Simulation summary

We ran r2SCAN on ZrAg2In (P2/m) (remark: doubtful) and found that its atomic volume is 20.2 Å³/atom. We ran PET-OMAD-S (machine-learned potential) on TiIr2Zn (No. 123) and found that its atomic volume is 13.9 Å³/atom. When Ba3CaRu2O9 (No. 164) is calculated with HSE06, the calculated bandgap energy is 0.00 eV. When BaBi2Te4 (No. 166) is calculated with rVV10, the compression modulus is 33 GPa. When Pb2FeNbO6 (No. 123) is calculated with PBEsol, the total magnetic moment per atom is 0.34 μB/atom. When Fr2Mn2BrCl5 (No. 38) is calculated with r²SCAN+rVV10 (remark: not the ground state), the atomic volume is 29.4 Å³/atom. We ran r²SCAN-L on chalcopyrite CuAlTe2 and found that its atomic volume is 27.5 Å³/atom. When CaZnP (No. 12) (+1% [010] uniaxial strain) is calculated with GW (G0W0 from r²SCAN), the calculated min. direct gap is 1.493 eV.